compound & space group & system & method & remark & result & experimental value \\
\hline
Sn$_{6}$In$_{3}$CuAu$_{2}$ & P3m1 & - & DFT-PBEsol & - & theoretical E$_{gap}$ 0.00 eV & - \\
InGaSc2N4 & R3m & -3% biaxial strain in the (0001) plane & CHGNet 0.3.0 (machine-learned potential) & - & average volume per atom 13.8 Å3/atom & - \\
MoWSe$_{4}$ & - & nanosheet & HSEsol & doubtful: the step to a band edge, which was taken from another method's bands, may not hold here & valence band maximum below the vacuum level 5.45 eV & - \\
GaIn$_{3}$Te$_{4}$ & I422 & - & DFT (LDA) & - & average volume per atom 28.6 Å3/atom & - \\
CdHfO3 & R3c & - & DFT-PBEsol & - & volumetric mass density 8.925 g/cm^3; mean nearest-neighbor separation 2.082 angstrom; lattice parameter a 5.522 angstrom; unit-cell edge length c 14.33 angstrom; Cd-site bond length averaged over the 3 nearest neighbours 2.220 angstrom & - \\
GaAlBi2 & P-4m2 & +2% uniaxial strain along [001] & DFT-PBE & - & average volume per atom 33.7 Å3/atom & - \\
GaSb & F-43m & on the lattice of InSb & DFT (LDA) & doubtful & longitudinal sound velocity v$_{l}$ (polycrystalline) 3.281 km/s; isotropic aggregate V$_{S}$ 2.261 km/s; θ$_{D}$^el 226.1 K & unstrained GaSb (zincblende, F-43m): Debye temperature = 266 K (300 K) \\
HgBr & I4/mmm & under +3.38% shear between [110] and [001] & r2SCAN+D3(BJ) & - & E$_{strain}$ 0.890 meV/atom; shearing stress 0.279 GPa & - \\
ThCr2Si2-type Co$_{2}$PrSi$_{2}$ & - & biaxially strained by +1.6% in the (001) plane, cell otherwise fixed & DFT-PBE & doubtful: the cells may be in different spin or electronic states, so their differences needn't come from the stated change & density of states within about 0.2 eV of the Fermi energy 2.956 states/eV per atom; near-E$_{F}$ spin polarization 81.16 %; maximum local spin moment 1.821 μB; E$_{strain}$ 53.61 meV/atom; average in-plane stress (tensile positive) 4.731 GPa & - \\
Mo$_{2}$W$_{2}$Se$_{7}$Te & P3m1 & (0001) biaxial strain, ε = +3% & PBE+D3(BJ) & - & lattice parameter a 3.404 angstrom; unit-cell edge length c 25.47 angstrom; volumetric mass density 8.053 g/cm^3; mean nearest-neighbor separation 2.569 angstrom; distance from tungsten to the closest atom in its first coordination shell 2.560 angstrom; longest W bond length in the first coordination shell 2.562 angstrom & - \\
Si$_{2}$GeSn & P3m1 & (0001) biaxial strain, ε = +2% & DFT-PBE & - & ε$_{⊥}$ (normal to the (0001) plane) -0.595 % & - \\
Fe9PtPd2 & Cmmm & +5.4% shear strain between [100] and [010] & DFT-PBEsol & - & magnetization M 2.06 μ_B/atom & - \\